Calculated properties

Q: What does ωB97M-V/SMD//B3LYP-D4 give for the aqueous oxidation of the Ge-Ge bond of GeH2F-GeH3 (a cluster model of germanium) by HO2⁻ (3 further explicit waters, etchant at 1 mol/L, multistep oxidation) (remark: this method missed its lab check; the change with temperature is unreliable; probably too high, as this functional overestimates saddles with a long O-O bond; ωB97M-V's barriers for Ge and SiGe are far above those from measured etch rates)?
A: The largest free energy barrier at 80 °C measured from the reactants or any preceding minimum is 92.6 kJ mol⁻¹ and the log10 of the reaction rate per bond in 1/s from the Eyring equation at 80 °C with 1 M etchant is -0.8.

Task: estimate the ωB97M-V/SMD//B3LYP-D4 result for the aqueous cleavage of the Si-N bond of SiH-NH at a corner of the cage Si4(NH)6, whose other corners bear H (a cluster model of silicon nitride) by acid hydrolysis with H3O⁺ (3 additional explicit water molecules, 1 M etchant, associative mechanism) (remark: this method missed its lab check; the change with temperature is unreliable; rough, as its top isn't a saddle; ωB97M-V's Si-N barriers are far below those from measured etch rates).
Answer: largest free energy barrier at 80 °C measured from the reactants or any preceding minimum 6.3 kJ mol⁻¹, log10 of the reaction rate per bond in 1/s from the Eyring equation at 80 °C with 1 M etchant 11.9, largest free energy barrier at 160 °C measured from the reactants or any preceding minimum 19.2 kJ mol⁻¹ and log10 of the reaction rate per bond in 1/s from the Eyring equation at 160 °C with 1 M etchant 10.6

Task: estimate the ωB97M-V/SMD//B3LYP-D4 result for the Si(OSiH3)3-SiH3 + OH⁻ reaction in water (Si-Si cleavage, cluster model of Si under native SiO_x) (3 additional explicit water molecules, 1 M etchant, associative mechanism) (remark: this method missed its lab check; the change with temperature is unreliable).
Answer: largest free energy barrier at 80 °C measured from the reactants or any preceding minimum 54.3 kJ mol⁻¹ and log10 of the reaction rate per bond in 1/s from the Eyring equation at 80 °C with 1 M etchant 4.8

Task: estimate the ωB97M-V/SMD//B3LYP-D4 result for Si–Ge bond oxidation by peracetic acid in water (SiH(GeH3)2–GeH3 cluster model of SiGe) (3 extra explicit H2O, [etchant] = 1 M, multistep oxidation pathway) (remark: this method missed its lab check; the change with temperature is unreliable; ωB97M-V's barriers for Ge and SiGe are far above those from measured etch rates).
Answer: largest free energy barrier at 80 °C measured from the reactants or any preceding minimum 131.9 kJ mol⁻¹ and log10 of the reaction rate per bond in 1/s from the Eyring equation at 80 °C with 1 M etchant -6.6

Task: estimate the ωB97M-V/SMD//B3LYP-D4 result for the aqueous cleavage of the Zr-O bond of Zr(OH)3-OSi(OH)3 (a cluster model of a silicate of Zr) by water (model with 3 extra explicit waters, bond hydrolysis in pure water) (remark: this method missed its lab check; the change with temperature is unreliable; the metal has fewer neighbors than in many solids, so may react far more easily than its film; the metal may hold too few waters; ωB97M-V's barriers on metals are below measured ones; forms with a further bridge, which can be much lower, were left out).
Answer: largest free energy barrier at 80 °C measured from the reactants or any preceding minimum 56.2 kJ mol⁻¹, log10 of the reaction rate per bond in 1/s from the Eyring equation for pure water at 80 °C 4.6, largest free energy barrier at 160 °C measured from the reactants or any preceding minimum 58.7 kJ mol⁻¹ and log10 of the reaction rate per bond in 1/s from the Eyring equation for pure water at 160 °C 5.9

Task: estimate the ωB97M-V/SMD//B3LYP-D4 result for the Ga(OH)2(H2O)-AsH2 + H2O2 reaction in water (Ga–As bond oxidation, cluster model of GaAs) (1 further explicit water, etchant at 1 mol/L, multistep oxidation) (remark: this method missed its lab check; the change with temperature is unreliable; B3LYP-D4 and ωB97M-V disagree, so the saddle may be misplaced; probably too high, as this functional overestimates saddles with a long O-O bond; the metal has fewer neighbors than in many solids, so may react far more easily than its film; the metal may hold too few waters; ωB97M-V's barriers on metals are below measured ones).
Answer: largest free energy barrier at 80 °C measured from the reactants or any preceding minimum 126.8 kJ mol⁻¹ and log10 of the reaction rate per bond in 1/s from the Eyring equation at 80 °C with 1 M etchant -5.9

Task: estimate the ωB97M-V/SMD//B3LYP-D4 result for the aqueous cleavage of the Si-O bond of Si(OSiH3)2F-OSiH3 (a cluster model of SiO2) by water (helped by H3PO4) (3 further explicit waters, etchant at 1 mol/L, associative path) (remark: this method missed its lab check; the change with temperature is unreliable).
Answer: largest free energy barrier at 80 °C measured from the reactants or any preceding minimum 79.8 kJ mol⁻¹, log10 of the reaction rate per bond in 1/s from the Eyring equation at 80 °C with 1 M etchant 1.1, largest free energy barrier at 160 °C measured from the reactants or any preceding minimum 98.2 kJ mol⁻¹ and log10 of the reaction rate per bond in 1/s from the Eyring equation at 160 °C with 1 M etchant 1.1

Q: What does ωB97M-V/SMD//B3LYP-D4 give for the aqueous cleavage of the Si-Si bond of Si(OSiH3)(SiH3)(OH)-SiH3 (a cluster model of silicon with oxygen) by HF2⁻ (3 additional explicit water molecules, 1 M etchant, associative mechanism) (remark: this method missed its lab check; the change with temperature is unreliable)?
A: The largest free energy barrier at 80 °C measured from the reactants or any preceding minimum is 58.0 kJ mol⁻¹ and the log10 of the reaction rate per bond in 1/s from the Eyring equation at 80 °C with 1 M etchant is 4.3.

Task: estimate the ωB97M-V/SMD//B3LYP-D4 result for H3O⁺-mediated Ga–N bond hydrolysis in Ga(OH)2(H2O)–NH2 (GaN cluster model) in aqueous solution (hydrolysis in 1 M etchant with 3 extra explicit solvent waters) (remark: this method missed its lab check; the change with temperature is unreliable; the metal has fewer neighbors than in many solids, so may react far more easily than its film; the metal may hold too few waters; ωB97M-V's barriers on metals are below measured ones).
Answer: largest free energy barrier at 80 °C measured from the reactants or any preceding minimum 51.7 kJ mol⁻¹, log10 of the reaction rate per bond in 1/s from the Eyring equation at 80 °C with 1 M etchant 5.2, largest free energy barrier at 160 °C measured from the reactants or any preceding minimum 68.0 kJ mol⁻¹ and log10 of the reaction rate per bond in 1/s from the Eyring equation at 160 °C with 1 M etchant 4.7

Q: What does ωB97M-V/SMD//B3LYP-D4 give for the aqueous cleavage of the Sn-O bond of Sn(CH3)(OH)2-OSn(OH)2CH3 (a cluster model of a tin-oxo resist) by oxalic acid (3 further explicit waters, etchant at 1 mol/L, a path on which the metal first binds the new group) (remark: this method missed its lab check; the change with temperature is unreliable; the metal has fewer neighbors than in many solids, so may react far more easily than its film; the metal may hold too few waters; ωB97M-V's barriers on metals are below measured ones; forms with a further bridge, which can be much lower, were left out)?
A: The largest free energy barrier at 80 °C measured from the reactants or any preceding minimum is 33.1 kJ mol⁻¹ and the log10 of the reaction rate per bond in 1/s from the Eyring equation at 80 °C with 1 M etchant is 8.0.

Task: estimate the ωB97M-V/SMD//B3LYP-D4 result for the attack of two HF molecules in water that cleaves the Sn–O bond of Sn(OH)3-OSn(OH)3 (a molecular model of SnO2) (3 additional explicit water molecules, 1 M preassociated etchant, incoming ligand binds to the metal first) (remark: this method missed its lab check; the change with temperature is unreliable; the metal has fewer neighbors than in many solids, so may react far more easily than its film; the metal may hold too few waters; ωB97M-V's barriers on metals are below measured ones; forms with a further bridge, which can be much lower, were left out).
Answer: largest free energy barrier at 80 °C measured from the reactants or any preceding minimum 64.1 kJ mol⁻¹ and log10(k_Eyring/s⁻¹) per bond at 80 °C with 1 mol/L pre-associated etchant 3.4

Q: What does ωB97M-V/SMD//B3LYP-D4 give for the aqueous cleavage of the Si-O bond of Si(OH)2F-OSiH3 (a cluster model of SiO2) by F⁻ (3 further explicit waters, etchant at 1 mol/L, associative path) (remark: this method missed its lab check; the change with temperature is unreliable)?
A: The largest free energy barrier at 80 °C measured from the reactants or any preceding minimum is 73.5 kJ mol⁻¹ and the log10 of the reaction rate per bond in 1/s from the Eyring equation at 80 °C with 1 M etchant is 2.0.